At the DFT (LDA) level, Hg2Zn5S6Te in R3m shows a lowest ω_opt(Γ) (< 0 if imaginary) of 16.09 1/cm. According to DFT-r2SCAN, TlAgLu2 in #225 (at 4.5 GPa) (remark: doubtful: the pseudopotential, basis or grid may have caused an error) has a lowest ω_opt(Γ) (< 0 if imaginary) of 74.76 1/cm. At the PET-OMat-S (machine-learned potential) level, FeAgC2O6 in #148 (-1% uniaxial strain along [0001]) (remark: not the ground state) shows a lowest ω_opt(Γ) (< 0 if imaginary) of 96.78 1/cm. According to MACE-MPA-0 (machine-learned potential), Al2Ga5YO12 in #146 has a lowest ω_opt(Γ) (< 0 if imaginary) of 115.9 1/cm. At the revPBE level, Ni2OSe in #166 shows a lowest ω_opt(Γ) (< 0 if imaginary) of -102.7 1/cm. At the DFT-PBEsol level, BiPtGd in #216 shows a lowest ω_opt(Γ) (< 0 if imaginary) of 110.9 1/cm. According to DFT-PBEsol, Ru2NbTi in #123 (-2.25% uniaxial strain along [110], other dimensions held) has a lowest ω_opt(Γ) (< 0 if imaginary) of 144.7 1/cm. At the SevenNet-l3i5 (machine-learned potential) level, hexagonal-diamond Ge in P63/mmc shows a lowest ω_opt(Γ) (< 0 if imaginary) of 65.70 1/cm. At the MACE-MPA-0 (machine-learned potential) level, SnPbTi2O6 in P4mm shows a lowest ω_opt(Γ) (< 0 if imaginary) of 70.50 1/cm. At the PET-OMat-S+D3(BJ) (machine-learned potential) level, B4N3P in #187 shows a lowest ω_opt(Γ) (< 0 if imaginary) of -474.9 1/cm. At the DFT-PBEsol level, V2Ta Laves phase in #227 (+2% uniaxial strain along [001]) shows a lowest ω_opt(Γ) (< 0 if imaginary) of 151.2 1/cm. According to GFN1-xTB (tight binding), SnGe4Si in #156 (-2.25% biaxial strain in the (11-20) plane) has a lowest ω_opt(Γ) (< 0 if imaginary) of 30.69 1/cm. At the MACE-MPA-0 (machine-learned potential) level, gamma′-GaNi3 shows a lowest ω_opt(Γ) (< 0 if imaginary) of 158.1 1/cm. At the DFT-PBEsol level, BaCuSeF in P4/nmm shows a lowest ω_opt(Γ) (< 0 if imaginary) of 24.51 1/cm, a mean high-frequency relative permittivity of 6.271 and a zero-frequency electronic refractive index (directional average) of 2.504. At the DFT-PBE level, GaAlAsSb in R3m (-2% biaxial strain in the (0001) plane) shows a lowest ω_opt(Γ) (< 0 if imaginary) of 54.95 1/cm. According to EAM (force field), AgNiAl2 in #160 (remark: doubtful: it relaxed to a cell whose proportions differ from the given one's by over 8%) has a lowest ω_opt(Γ) (< 0 if imaginary) of 73.43 1/cm.